r2SCAN+SOC run on Ca1 Ir4 Y1 (space group F-43m), Ir_Y⁰ center, 24 atoms per supercell finished: density of states within about 0.4 eV of the Fermi level = 0.807 states/eV per atom
GAM run on N3 Sc2 Ti2 (space group P-1) finished: density of states within about 0.4 eV of the Fermi level = 0.407 states/eV per atom
r2SCAN+D3(BJ) run on Pt2Cu4Al9 (space group R3), neutral Al vacancy (site 4 of 5), 30-atom cell finished: density of states within about 0.4 eV of the Fermi level = 0.194 states/eV per atom
r2SCAN+SOC run on Rh1 Sb2 Zr6 (space group P31m), In_Sb center, substituted fraction x = 1/6 finished: density of states within about 0.4 eV of the Fermi level = 0.831 states/eV per atom
PBEsol run on Cr3Si-type Nb3Rh, Pb_Rh center, substituted fraction x = 1/8 finished: density of states within about 0.4 eV of the Fermi level = 0.958 states/eV per atom
HSE06 run on Ca6 Pt1 Rh1 (space group P-31c), Pt_Rh⁰ center, 32 atoms per supercell finished: density of states within about 0.4 eV of the Fermi level = 0.468 states/eV per atom
HSE03 run on MoPt6Pd (space group P4/mmm) finished: density of states within about 0.4 eV of the Fermi level = 0.768 states/eV per atom
HSE06 run on cubic Laves phase TiCr2, Lu_Ti center, substituted fraction x = 1/8 finished: density of states within about 0.4 eV of the Fermi level = 0.468 states/eV per atom
HSE06 run on Ni3Ti-type TiPd3, As_Ti center (site 2 of 2), As doping level: 25% finished: density of states within about 0.4 eV of the Fermi level = 0.342 states/eV per atom
optB88-vdW run on β-SrSi2 (space group I41/amd), Ba substituting for Sr, 1 in 10 finished: density of states within about 0.4 eV of the Fermi level = 0.310 states/eV per atom
HSE06 run on MgYRh2Si2 (space group C2/m) finished: density of states within about 0.4 eV of the Fermi level = 0.339 states/eV per atom
SOGGA run on B3 Ir3 Ni1 (space group R-3) finished: density of states within about 0.4 eV of the Fermi level = 0.366 states/eV per atom
r2SCAN run on C7 Nb2 W5 (space group P-6m2), N_C center (site 2 of 4), N doping level: 14.3% finished: density of states within about 0.4 eV of the Fermi level = 0.261 states/eV per atom
PBEsol run on Al1 Ca2 Pt3 Si4 (space group C222), Ir_Pt center (4-fold site), substituted fraction x = 1/9 finished: density of states within about 0.4 eV of the Fermi level = 0.385 states/eV per atom
PBEsol run on Ta5 Zn1 (space group P2/m) finished: density of states within about 0.4 eV of the Fermi level = 0.962 states/eV per atom
r2SCAN run on Mo1 Pd1 Ti2 (space group P4/mmm) finished: density of states within about 0.4 eV of the Fermi level = 0.696 states/eV per atom
SOGGA11 run on ordered Sn0.25Si0.75 (space group P3m1), V_Si⁰ center (site 4 of 9), 36 atoms per supercell finished: density of states within about 0.4 eV of the Fermi level = 0.241 states/eV per atom
r2SCAN run on L12 TaRh3, Ti_Rh center, substituted fraction x = 1/24 finished: density of states within about 0.4 eV of the Fermi level = 0.564 states/eV per atom
rVV10 run on ordered PtS0.25Se1.75 (space group P3m1), V_Se⁰ center (site 4 of 7), 36 atoms per supercell finished: density of states within about 0.4 eV of the Fermi level = 0.301 states/eV per atom
BEEF-vdW run on Cr3 S8 Ta1 (space group R-3m) finished: density of states within about 0.4 eV of the Fermi level = 0.512 states/eV per atom, spin polarisation near the Fermi level = 80.20 %, largest spin moment on one atom = 2.566 μB
r2SCAN run on HfNbSn2S8 (space group P3m1) finished: density of states within about 0.4 eV of the Fermi level = 0.189 states/eV per atom
AM05 run on D022 VPt3 (space group I4/mmm), Sc substituting for Pt (site 2 of 2), 1 in 27 finished: density of states within about 0.4 eV of the Fermi level = 0.927 states/eV per atom, spin polarisation near the Fermi level = 20.64 %, net spin moment of the cell = 4.78 μB, largest spin moment on one atom = 0.690 μB
PBEsol run on Sr2RuCo3Ge4 (space group C222), Ir substituting for Co (site 2 of 3), 1 in 9 (remark: doubtful: it relaxed to a cell whose proportions differ from the given one's by over 8%) finished: density of states within about 0.4 eV of the Fermi level = 0.575 states/eV per atom
SOGGA run on B2 Rh5 Sc2 Ti1 (space group P4/mbm), Ta_Sc center, substituted fraction x = 1/8 finished: density of states within about 0.4 eV of the Fermi level = 0.399 states/eV per atom